First-principles data

Crystal  Symmetry  Case  Theory  Lowest q = 0 optical phonon frequency ν_opt (minus sign if imaginary) [cm^-1]
BaAg₂Se₂  No. 164  -  PET-OMAD-S (machine-learned potential)  42.05
ordered Zr₀.₅Ti₀.₅Se₁.₅Te₀.₅  No. 156  -  rVV10  25.07
Ge3SiC4  Pm  -  HSE06  114.6
NaLi₂MoF₆  No. 148  under uniaxial strain of +3% in the [0001] direction, other dimensions fixed  PBEsol  101.7